Computed values

r2SCAN-D4//ωB97X-D3(BJ) gives the gas-phase dissociative ionization e⁻ + Si(NEt2)(OMe)3 → Si(NEt2)(OMe)2 + OCH3⁺ (rearranged) + 2 e⁻ (remark: not checked against measurements) a thermochemical threshold at 0 K of 12.33 eV.

r2SCAN+rVV10 predicts that polar orthorhombic (Pca21) Hf0.5Zr0.5O2 with Y on 3.12% of the cation sites, Gd on 3.12% of the cation sites and compensating vacancies on 1.56% of the O sites (stress-free, one quasi-random Hf15Zr15YGdO63 cell, uniform polarization reversal through the tetragonal structure) (remark: this method missed its lab check; real films switch at far lower fields) has a forward-switching intrinsic Ec, from the steepest gradient of the energy–polarization path of 11.0 MV/cm and an intrinsic coercive field for backward switching, from the steepest slope of the energy path of 8.4 MV/cm.

HSE06 (partly with r2SCAN force constants) + T-matrix and Boltzmann transport gives Al_i in GaAs (q = +1, defect density 1×10²⁰ cm⁻³, without phonon-carrier scattering) (remark: the same calculation in r2SCAN missed its lab check on dopants that give free carriers; the defect's scattering is probably a little low) a lattice thermal conductivity κL at 200 K of 34.5 W/mK, a lattice thermal conductivity κL at 400 K of 19.7 W/mK and a lattice thermal conductivity κL at 600 K of 14.0 W/mK.

r2SCAN-D4//PBE0-D3(BJ) predicts that the gas-phase reaction V(vinyl)4 → V(vinyl)3 + vinyl (remark: not checked against measurements) has a bond dissociation energy at 298 K (as an enthalpy) of 212.9 kJ mol⁻¹.